First-principles data

Crystal & Space group & Case & Method & Remark & Result & expt. \\
\hline
MgGa & P4$_2$/mnm, tetragonal & - & r²SCAN & - & E$_p$,mid/E$_p$,max of the three principal plasma energies 1; flat-surface absorptance averaged over the solar spectrum 25 %; daylight transmittance at a film thickness of 10 nm 17 %; negative of the ratio of the real to the imaginary part of the permittivity at 532 nm 0.98; reflectance R at λ = 532 nm 74 %; polarised reflectance contrast ΔR at 532 nm 5 points & - \\
ScSI & Pmmn & - & r²SCAN+rVV10 & - & bulk modulus K 25 GPa & - \\
LiCm$_7$O$_{12}$ & R$\bar{3}$, rhombohedral & - & r²SCAN & - & shear modulus 56 GPa; Young's modulus (Y) 148 GPa & - \\
Ni$_5$Ti$_3$O$_{12}$ & R3, rhombohedral & - & r²SCANh & the magnetic order is undecided & magnetic moment 0.20 μB per atom & - \\
Ti$_4$SiC$_3$(01$\bar{1}$8) surface & R$\bar{3}$m, rhombohedral & - & r²SCAN & - & surface energy per unit area 1.97 J/m2 & - \\
K$_3$LiGeO$_4$ & P2$_1$/c, monoclinic & temperature: 300 & r²SCAN & - & τ$_{4ph}$⁻¹/τ$_{tot}$⁻¹ for heat-carrying modes (r2SCAN-BTE, T = 300 K) 19.0 %; phonon MFP at 50% of cumulative κ$_L$ at 300 K from the Boltzmann transport equation with r2SCAN 5.1 nm & - \\
InS & C2/m & carriers: electrons & HSE06 with spin-orbit coupling where it matters, over all directions & - & m$_e$* 0.34 m_0 & InS (orthorhombic, Pnnm): electron mass 0.4 m_e \\
As$_2$Te$_2$Se & P2$_1$/c, monoclinic & - & HSE06 & - & calculated band gap 1.54 eV & As2Te2Se (amorphous): optical gap 0.83 eV (298 K, photon energy where absorption coefficient is about 8 cm-1, optical transmission) \\